Computed values

With RPBE//r²SCAN+rVV10, we obtain for the reaction Al-O-H* + Hf(NMe2)4 → Al-O-Hf(NMe2)3* + HNMe2 (next cycle's ligand exchange; following O-H* + AlMe3 → O-AlMe2* + CH4 and then O-AlMe2* + H2O → O-AlMe(OH)* + CH4 and then O-AlMe(OH)* + H2O → O-Al(OH)2* + CH4; the grafted Al is bonded to one O and one OH of the surface) on α-cristobalite SiO2(101) with 4.9 single silanols per nm² (1.63 nm² cell) (remark: r2SCAN+rVV10 missed its lab check on barriers; a barrierless path may exist; a higher saddle may lie on the way; a lower path may exist; other bonds change too) an activation energy from the adsorbed state of 0.49 eV, a TS energy vs. separated reactants of 0.01 eV, an energy barrier of the reverse surface reaction, from adsorbed products of 0.67 eV and an overall barrier height, largest energy difference between any state and a later, higher one, counting desorption of 0.49 eV. With HSE06-D3(BJ)//r²SCAN+rVV10, we obtain for the etch step (*Si)GeHF2 + H2O(g) → *SiH + GeHF2(OH)(g) (H2O breaking the last Ge-Si back bond) on Si(111) with one H on each top Si atom (A = 1.15 nm² per surface cell) (remark: r2SCAN+rVV10 missed its lab check on barriers) an activation energy from the adsorbed state of 1.97 eV, an ETS relative to the separated reactants of 1.74 eV, a transition-state energy relative to the adsorbed products of 1.68 eV and a maximum energy climb along the path through desorption, from any state to a later one of 1.97 eV.